- Co₃Ni₃Cu (P6₃/m, hexagonal): r2SCAN+rVV10 electronic density of states near the Fermi level (within about 0.4 eV) 0.926 states/eV per atom, near-EF spin polarization -68.85 %, maximum spin magnetic moment on a single atom 1.999 Bohr magnetons
- Cu3Au-type Ni₃In, Mn_Ni, 16.7% Mn substitution: r2SCAN electronic density of states near the Fermi level (within about 0.4 eV) 0.557 states/eV per atom, near-EF spin polarization -35.29 %, net magnetic moment of the simulation cell (spin only) 5.551 Bohr magnetons, maximum spin magnetic moment on a single atom 3.918 Bohr magnetons
- Ti₂WMoC₃ (P1, triclinic): MS0 electronic density of states near the Fermi level (within about 0.4 eV) 0.345 states/eV per atom
- CsCl-type PdCu, Ga_Cu, 3.7% Ga substitution: PBEsol (remark: doubtful) electronic density of states near the Fermi level (within about 0.4 eV) 0.863 states/eV per atom
- UCoAs₂ (P4/nmm, tetragonal): LDA electronic density of states near the Fermi level (within about 0.4 eV) 1.804 states/eV per atom, near-EF spin polarization 36.16 %, maximum spin magnetic moment on a single atom 0.860 Bohr magnetons
- Nb3CN2 (P21): HSEsol+SOC electronic density of states near the Fermi level (within about 0.4 eV) 0.277 states/eV per atom
- TaW₃N₄ (Pmm2, orthorhombic): HSE06 electronic density of states near the Fermi level (within about 0.4 eV) 0.368 states/eV per atom
- V₃PdCu (I4mm, tetragonal): BEEF-vdW electronic density of states near the Fermi level (within about 0.4 eV) 0.943 states/eV per atom
- SrIrSi₂Ge (Fmm2, orthorhombic): LDA electronic density of states near the Fermi level (within about 0.4 eV) 0.373 states/eV per atom
- Ba₂As (Pnma, orthorhombic), Sn_As, 1/8 substitution: r2SCAN electronic density of states near the Fermi level (within about 0.4 eV) 0.700 states/eV per atom
- Ti₅AlPb₂ (I4/mcm, tetragonal): HISS electronic density of states near the Fermi level (within about 0.4 eV) 0.647 states/eV per atom
- Ag5F6 (C2/m): HISS electronic density of states near the Fermi level (within about 0.4 eV) 0.275 states/eV per atom
- Au₃InSnBi (R3, rhombohedral), neutral In_Bi, 24-atom host supercell: r2SCAN electronic density of states near the Fermi level (within about 0.4 eV) 0.405 states/eV per atom
- Cr₇Fe (R-3m, rhombohedral): r2SCAN electronic density of states near the Fermi level (within about 0.4 eV) 0.766 states/eV per atom, near-EF spin polarization 20.45 %, maximum spin magnetic moment on a single atom 2.254 Bohr magnetons
- RuSn2 (I4/mcm), Fe substituting for Ru, 1 in 8: r2SCAN electronic density of states near the Fermi level (within about 0.4 eV) 0.567 states/eV per atom, near-EF spin polarization -9.21 %, net magnetic moment of the simulation cell (spin only) 2.862 Bohr magnetons, maximum spin magnetic moment on a single atom 2.682 Bohr magnetons
- Mg6PtGa2 (P-62m), Cu substituting for Pt, 16.7% Cu: HSE06 electronic density of states near the Fermi level (within about 0.4 eV) 0.301 states/eV per atom
- TiF, Cl substituting for F in a sheet, 1 in 18: r2SCAN electronic density of states near the Fermi level (within about 0.4 eV) 0.415 states/eV per atom
- Ta₃SiGe₄ (P-43m, cubic): BEEF-vdW electronic density of states near the Fermi level (within about 0.4 eV) 0.826 states/eV per atom, maximum phonon frequency at Γ (simulation cell) 283.2 cm-1
- CaMg₄Ir (Pmma, orthorhombic), Mn_Ir, 1/4 substitution: r2SCAN+rVV10 electronic density of states near the Fermi level (within about 0.4 eV) 0.519 states/eV per atom, near-EF spin polarization -5.87 %, net magnetic moment of the simulation cell (spin only) 3.559 Bohr magnetons, maximum spin magnetic moment on a single atom 4.132 Bohr magnetons
- Ba₂Pd₆SnSb (C2/m, monoclinic), neutral V_Ba, 30-atom host supercell: r2SCAN electronic density of states near the Fermi level (within about 0.4 eV) 0.418 states/eV per atom
- TaAu₄ (I4/m, tetragonal): PBEsol electronic density of states near the Fermi level (within about 0.4 eV) 0.652 states/eV per atom, G_VRH 31.42 GPa, Young's modulus (Voigt–Reuss–Hill average) 89.51 GPa, second-order elastic constant C11 233.7 GPa, second-order elastic constant C12 187.6 GPa, second-order elastic constant C13 175.8 GPa
- YAgAl (P31m), neutral Y vacancy, 54-atom cell: HSE06 electronic density of states near the Fermi level (within about 0.4 eV) 0.459 states/eV per atom
- L12 Fe₃Ge, Ni_Fe, 1/24 substitution: PBEsol electronic density of states near the Fermi level (within about 0.4 eV) 0.906 states/eV per atom, near-EF spin polarization -50.67 %, net magnetic moment of the simulation cell (spin only) 47.78 Bohr magnetons, maximum spin magnetic moment on a single atom 2.164 Bohr magnetons
- ScTiSnN (P-3m1, trigonal): HSEsol electronic density of states near the Fermi level (within about 0.4 eV) 0.364 states/eV per atom
- Hf₂CuSi₄ (Cmcm, orthorhombic): HSE06 electronic density of states near the Fermi level (within about 0.4 eV) 0.201 states/eV per atom
- Ba2InGa7 (P-4m2), neutral In-on-Ga antisite (site 2 of 5), 30-atom cell: HSE06 electronic density of states near the Fermi level (within about 0.4 eV) 0.227 states/eV per atom
- TaMo3 (P4/mmm), neutral Mo vacancy (site 1 of 4), 32-atom cell: r2SCAN electronic density of states near the Fermi level (within about 0.4 eV) 0.600 states/eV per atom
- Ni₄AlGe (Pmc2₁, orthorhombic), neutral V_Ni (next to 3 Al, 2 Ge and 8 Ni), 24-atom host supercell: HSE06 electronic density of states near the Fermi level (within about 0.4 eV) 0.305 states/eV per atom
- BaSr₈MgLa₂ (Imm2, orthorhombic): HSE03 electronic density of states near the Fermi level (within about 0.4 eV) 1.409 states/eV per atom
- Ti₅Mo₃N₄ (Pmm2, orthorhombic), neutral V_Ti (site 2 of 5), 24-atom host supercell: PBEsol electronic density of states near the Fermi level (within about 0.4 eV) 0.626 states/eV per atom
- inverse perovskite La₃InN: LAK electronic density of states near the Fermi level (within about 0.4 eV) 0.477 states/eV per atom
- ordered Pd₅Se₀.₅S₀.₅ (P-1, triclinic): MS-B86bl electronic density of states near the Fermi level (within about 0.4 eV) 0.766 states/eV per atom